Computed values

v2-sregTM run on MgNi3 intermetallic (space group P6_3/mmc, no. 194), (10-10) facet, film 8.9 angstroms in thickness finished: theoretical band gap = 0.00 eV
r2SCAN+D3(BJ)-ATM+SOC run on Sc4Ir2Rh (space group R-3m) finished: volume = 18.4 Å³ per atom